DFT results

DFT (PBEsol) predicts that Ti3Nb3Si4 (titanium niobium silicide) (space group Amm2) has a Debye temperature from elastic wave velocities of 590.3 K.
HISS predicts that intermetallic RuRh (space group P-6m2) has a calculated bandgap energy of 0.00 eV.
HSE06 hybrid DFT predicts that Cd2La4SrBaO10 (space group I422) (in the unit cell of BaSrLa4Zn2O10) has a calculated bandgap energy of 4.29 eV.
PET-OMat-S+D3(BJ) (machine-learned potential) gives tetradymite-type Bi2Te2Se (+1.5% [1-100] uniaxial strain) an E_strain of 0.953 meV/atom and a tension-positive uniaxial stress of 0.671 GPa.
DFT-LDA predicts that intermetallic Mo2Fe (space group P-3m1) (under 2.5 GPa pressure) has a magnetization M of 0.62 μB/atom.
HSE06 hybrid DFT gives intermetallic Y4CuZn2Al (space group R-3m) (remark: doubtful: it includes the strain energy of another functional's geometry) a formation enthalpy of -0.38 eV atom⁻¹.
r²SCAN+rVV10 gives Hg3CdS2Te2 (space group R3m) a formation enthalpy of -0.25 eV atom⁻¹.
PET-OMat-S (machine-learned potential) gives Sc4Au3In (space group R-3m) (-2% biaxial strain in the (10-10) plane) an E_strain of 7.003 meV/atom and a direction-averaged in-plane stress σip (positive for tension) of -2.764 GPa.
PET-MAD-S 1.6 (machine-learned potential) gives NaBa2TlI6 (space group R3) a lowest zone-center optical phonon frequency (negative if imaginary) of 19.13 1/cm.
BEEF-vdW gives Ca2PtP (calcium platinum phosphide) (space group Amm2) a volume of 23.5 Å³ per atom.
HSE06 hybrid DFT gives ZnCu2GeTeS3 (space group Cm) a calculated bandgap energy of 1.21 eV.
HSE06+BSE predicts that Ga2Al3N5 (gallium aluminum nitride) (space group I4/mmm) has a binding energy of the first direct exciton of 0.310 eV, a first bright exciton energy EX of 3.986 eV and a 589 nm refractive index with excitonic contributions included of 2.378.